DFT results

At the HSE06 hybrid DFT level, an O3≡Ge• dangling bond near the GeO2/Ge(001) interface (3.6 Å into the amorphous GeO2 from interface 2) (remark: one site in one model; shallow levels aren't counted) shows an equilibrium charge state at E_F = E_VBM of Ge of 1 e and a stable defect charge at the n-type limit of the Ge gap (E_F = E_CBM) of -1 e.